Calculated properties

r2SCAN+rVV10 run on Cs2GeCl4 [P21212, #18], (011)-oriented surface finished: specific surface energy = 0.19 J m⁻²
HSEsol run on Y2Cu5Be2Al3 [C2/m] finished: average vacancy-set energy = 1.86 eV
r²SCAN run on WHf3C4 [Cmmm, #65], (021)-oriented surface finished: E_vac − EF = 3.38 eV
r²SCAN run on Os2Mn [Cmcm, #63], (001)-oriented surface finished: specific surface energy = 2.56 J m⁻²
r²SCAN run on Al17AuCo21Te2 [I4mm, #107] (remark: the magnetic order is undecided) finished: magnetic moment per atom = 0.21 μB per atom
r2SCAN+U run on Y7GeW8O32 [P1, #1] finished: formation enthalpy = -2.78 eV per atom
r2SCAN+U+rVV10 run on Co16MoO37Te7 [P1, #1] finished: mean atomic volume = 12.2 Å3/atom
r2SCAN+rVV10 run on SnZnAsP [I212121, #24] finished: mass density = 5.10 g/cm³, decomposition energy (negative if stable) = 4 meV atom⁻¹, cohesive energy Ec = 3.18 eV per atom
rev-vdW-DF2 run on Al2TiTe4 [R3m] finished: mean atomic volume = 28.9 Å3/atom
HSE run on BiAsSe3 [C2/m, #12] finished: computed Eg (direct) = 1.08 eV, computed band gap in the presence of spin-orbit coupling = 0.77 eV
r2SCAN+U run on AlFeCa2O5 [Pmc21, #26] finished: formation enthalpy = -2.90 eV per atom [observed: Ca4Al2Fe2O10 (Ima2): formation enthalpy = -5070 kJ/mol (298 K)]
r²SCAN run on Cr2SnF7 [P2] finished: compression modulus = 31 GPa
PET-MAD, on structures that it relaxed and DFT didn't run on Ga32As31 [P-43m, #215], (110)-oriented surface (remark: on the Ga8As7 side of (110), nearest to As and Ga) finished: activation energy for dissociative chemisorption of H2(g) (ML potential energies and geometries) = 0.27 eV, ETS for H2 dissociation (relaxed and evaluated with an ML potential) = 0.27 eV
r²SCAN run on IrTaMgNa [P4/nmm, #129] finished: mean atomic volume = 21.0 Å3/atom
r²SCAN run on Ru16Ni8Ca8Cs3Si8P16 [Immm, #71] finished: mean atomic volume = 18.4 Å3/atom
NEVPT2 run on Mo2MgO7 [Pa-3, #205] finished: Ni(II) ³T2 crystal-field band energy = 1.04 eV, position of the ³A_2(³F) → ³T_1(³F) band of Ni²⁺ = 1.76 eV, energy of the ³T_1(³P) absorption band of Ni²⁺ = 3.38 eV
r2SCAN+rVV10 run on Ba3SbBO3 [P63/mmc, #194] finished: compression modulus = 50 GPa
r2SCAN+rVV10 run on Cd4BH4Br7 [P3m1, #156] finished: mass density = 4.89 g/cm³, cohesive energy Ec = 2.64 eV per atom
HSE run on BaSi2B2O8 [Pnma, #62] finished: computed Eg (direct) = 7.54 eV
r2SCAN+U run on MnGeO4 [Cmmm] finished: computed Eg (direct) = 1.01 eV
HSE run on MnSi2O6 [C2/c, #15] finished: computed Eg (direct) = 3.50 eV
r²SCAN run on B1 InAs finished: compression modulus = 72 GPa [observed: bulk modulus = 40.6 GPa (rock-salt, high-pressure phase, extrapolated to zero pressure, EDXD)]
r²SCAN run on AlIrY6 [Pmc21, #26] finished: site magnetic moment (max.) = 0.17 Bohr magnetons, magnetisation μ0M = 0.08 T, absolute spin polarisation at the Fermi level = 22 %
HSE run on Si3SbAs3 [C2/m, #12] finished: computed Eg (direct) = 1.49 eV, computed band gap in the presence of spin-orbit coupling = 1.20 eV
r2SCAN+rVV10 run on MgBi9Lu6Te24 [R3m, #160] finished: magnetic moment per atom = 0.00 μB per atom
r²SCAN run on Hf5Si3N [P63/mcm, #193] finished: weighted surface energy of the Wulff shape = 2.13 J m⁻², percentage of total facet area from the dominant form in the equilibrium morphology = 47 %, ECS flatness = 1.12, elongation of the equilibrium morphology = 1, Wadell sphericity of the Wulff polyhedron = 0.96, formation energy of a 5 nm nanoparticle = -0.831 eV per atom
r²SCAN run on Mo2Nb2O11 [Pmn21, #31] finished: compression modulus = 132 GPa
r²SCAN run on Tc2Mo2C3 [P-6m2, #187] finished: compression modulus = 360 GPa
r²SCAN run on W3Hf3N [Fd-3m, #227], (311)-oriented surface finished: specific surface energy = 2.81 J m⁻²
r²SCAN run on MoMgCa2O6 [P-1, #2] finished: compression modulus = 124 GPa
the study of adsorption in HSE06+D4 (starting from r2SCAN's structures) run on Zn3BeCa2P4 [C2/m, #12], (001)-oriented surface finished: CO adsorption energy (HSE06+D4) = -0.76 eV
r²SCAN run on Os4Ir5 [I4/mmm] finished: mean atomic volume = 14.1 Å3/atom